DFT results

We ran PBEsol on the hafnium titanium nitride HfTiN$_{2}$ [#123] and found that its ΔH$_{f}$ is -1.94 eV/atom.
When K$_{4}$BePAs [#160] is calculated with PET-MAD-S 1.6 (machine-learned potential), the ΔH$_{f}$ is -0.55 eV/atom.
When WTe2 (Pmn21) is measured, the formation enthalpy is -38 kJ/mol, or -0.131 eV/atom (single crystal, 298.15 K, fluorine combustion calorimetry). When 2H-tungsten telluride is calculated with PET-OMat-S (machine-learned potential) (remark: doubtful: it includes the strain energy of another functional's geometry), the ΔH$_{f}$ is -0.07 eV/atom.
We ran LDA on a 2D sheet of BiScSb$_{2}$Se$_{2}$Te$_{4}$ (remark: doubtful: it includes the strain energy of another functional's geometry) and found that its ΔH$_{f}$ is -0.42 eV/atom.
When LaYO$_{2}$H$_{2}$ [#129] is calculated with r2SCAN+rVV10 (remark: doubtful: it includes the strain energy of another functional's geometry), the ΔH$_{f}$ is -2.50 eV/atom.
When the cadmium mercury telluride Cd$_{3}$HgTe$_{4}$ [#8] is calculated with LDA (remark: doubtful: it includes the strain energy of another functional's geometry), the ΔH$_{f}$ is -0.23 eV/atom.
When scandium aluminate [#161] is calculated with LAK (remark: doubtful: it includes the strain energy of another functional's geometry), the ΔH$_{f}$ is -3.56 eV/atom.
We ran PET-OMat-S+D3(BJ) (machine-learned potential) on Ga$_{2}$BAs$_{3}$ [#156] and found that its ΔH$_{f}$ is -0.02 eV/atom.
We ran SevenNet-l3i5 (machine-learned potential) on sodium iron arsenide [#129] and found that its ΔH$_{f}$ is -0.32 eV/atom.
We ran PET-MAD-S 1.6 (machine-learned potential) on Pd$_{2}$Sb$_{2}$TeSe [#4] and found that its ΔH$_{f}$ is -0.39 eV/atom.
We ran PET-OMAD-S (machine-learned potential) on ZrGeSi$_{4}$N$_{8}$ [#6] and found that its ΔH$_{f}$ is -1.03 eV/atom.
We ran r2SCAN on Ge$_{2}$Bi$_{2}$S$_{5}$ [#8] and found that its ΔH$_{f}$ is -0.28 eV/atom.
In experiments on GaAsO4 (P3121), the formation enthalpy is -240.6 kcal/mol (298 K). When α-gallium orthoarsenate is calculated with r2SCAN, the ΔH$_{f}$ is -1.65 eV/atom.
When the magnesium cadmium oxide MgCd$_{3}$O$_{4}$ [#6] is calculated with MACE-MPA-0+D3(BJ) (machine-learned potential), the ΔH$_{f}$ is -1.55 eV/atom.
We ran r2SCAN on Cs3TlSn2Cl12 [P-4m2] and found that its ΔH$_{f}$ is -1.66 eV/atom.
We ran r2SCAN on MgCdSnGeO$_{6}$ [#146] (remark: doubtful: it includes the strain energy of another functional's geometry) and found that its ΔH$_{f}$ is -1.97 eV/atom.
We ran PBEsol on intermetallic Ti$_{2}$Fe$_{3}$Ga [#194] (remark: doubtful: it includes the strain energy of another functional's geometry) and found that its ΔH$_{f}$ is -0.39 eV/atom.
We ran PET-OMat-S (machine-learned potential) on K2ClBr [P4/mmm] and found that its ΔH$_{f}$ is -1.98 eV/atom.
We ran MACE-MPA-0 (machine-learned potential) on MnCoNi2B2 [Fmm2] and found that its ΔH$_{f}$ is -0.28 eV/atom.
We ran SevenNet-l3i5 (machine-learned potential) on Ti$_{2}$Ni$_{2}$GePt [#31] (remark: doubtful: it relaxed to a cell whose proportions differ from the given one's by over 8%) and found that its ΔH$_{f}$ is -0.65 eV/atom.
We ran LDA on orthorhombic Sn2AsBr [Pmn2_1, No. 31] (remark: doubtful: it includes the strain energy of another functional's geometry) and found that its ΔH$_{f}$ is -0.39 eV/atom.
When Zr2Ti3N5 [C2/m] is calculated with PBE (remark: doubtful: it includes the strain energy of another functional's geometry), the ΔH$_{f}$ is -1.69 eV/atom.
When In2PAs [P213] is calculated with PET-OMat-S (machine-learned potential), the ΔH$_{f}$ is -0.11 eV/atom.
We ran optB88-vdW on a 2D sheet of LaYC$_{2}$I$_{2}$ [#8] (1 layer) and found that its ΔH$_{f}$ is -1.14 eV/atom.
When the magnesium zinc cadmium oxide MgZn$_{2}$Cd$_{3}$O$_{6}$ [#5] is calculated with PBE, the ΔH$_{f}$ is -1.33 eV/atom.
We ran PBE on TiW [Cmmm] (remark: doubtful: it includes the strain energy of another functional's geometry) and found that its ΔH$_{f}$ is 0.01 eV/atom.
When Al$_{2}$AsPO$_{8}$ [#82] is calculated with SevenNet-l3i5 (machine-learned potential), the ΔH$_{f}$ is -2.32 eV/atom.
We ran r2SCAN on SrCaTiSnO6 [Pmmm] and found that its ΔH$_{f}$ is -2.93 eV/atom.
We ran SevenNet-0 (machine-learned potential) on Hf3ZrTi2N6 [C2/m] and found that its ΔH$_{f}$ is -1.77 eV/atom.
We ran LAK on the magnesium hafnium nitride MgHfN$_{2}$ [#122] (remark: doubtful: it includes the strain energy of another functional's geometry) and found that its ΔH$_{f}$ is -1.54 eV/atom.
When V$_{2}$CN [#123] is calculated with PBEsol (remark: doubtful: it includes the strain energy of another functional's geometry), the ΔH$_{f}$ is -0.86 eV/atom.
When the zirconium tin platinum sulfide Zr$_{2}$SnPtS$_{8}$ [#12] is calculated with PET-MAD-S 1.6 (machine-learned potential), the ΔH$_{f}$ is -1.10 eV/atom.